{"formula": "ScInAlN3 (scandium indium aluminum nitride)", "sg": "P3m1, No. 156", "case": "-1% (0001) biaxial strain", "xc": "r2SCAN+rVV10", "energy relative to the unstrained cell [meV/atom]": 3.718, "mean in-plane stress, positive in tension [GPa]": -5.432}
{"formula": "CsRbCa2Sb2", "sg": "P4mm", "xc": "r2SCAN", "remark": "doubtful", "mean electron effective mass [m_e]": 0.65}